Calculated properties

formula  system  functional  remark  reaction energy with each species adsorbed separately [eV]
dissociation of adsorbed CH2C(CH2)CH2O into adsorbed trimethylenemethane and O on Ru(0001)  tmm: trimethylenemethane  optB88-vdW//rev-vdW-DF2  not checked against measurements  -1.32
the reaction MoO(C2H5)Cl2* → MoO(C2H4)Cl2* + H* on Mo(110)  -  optB88-vdW//rev-vdW-DF2  this method puts whole depositions too far uphill  -0.61